compound & system & theory & remark & result \\
\hline
interstitial H near the interface of amorphous Al2O3 on amorphous InGa3Zn2O8 & 1.3 Å into the amorphous InGa3Zn2O8 from interface 2, bonded to 1 O at charge +1, bonded to 1 Ga + 1 In at charge -1 & HSE & one site in one model; one charge is only metastable; the glass itself may hold the carrier; not converged with the cell's size; its depth differs with its charge; this method missed its lab check & (+1/-1) charge transition level above the VBM of amorphous InGa$_{3}$Zn$_{2}$O$_{8}$ 3.81 eV; E$_{CBM}$(a-InGa$_{3}$Zn$_{2}$O$_{8}$) − ε(+1/-1) -0.95 eV; (+1/-1) charge transition level above the VBM of amorphous Al$_{2}$O$_{3}$ 3.43 eV; E$_{CBM}$(a-Al$_{2}$O$_{3}$) − ε(+1/-1) 2.01 eV \\
H interstitial near the amorphous HfO$_{2}$/amorphous InGa$_{3}$Zn$_{2}$O$_{8}$ interface & z = 1.9 Å into a-InGa$_{3}$Zn$_{2}$O$_{8}$ (z = 0 at interface 2), nearest bonded atoms 1 O at q = +1 and 1 In at q = -1 & TASK & one site in one model; one charge is only metastable; the glass itself may hold the carrier; includes a wider rearrangement of the stack; the same calculation in HSE06 missed its lab check & (+1/-1) charge transition level above the VBM of amorphous InGa$_{3}$Zn$_{2}$O$_{8}$ 3.06 eV \\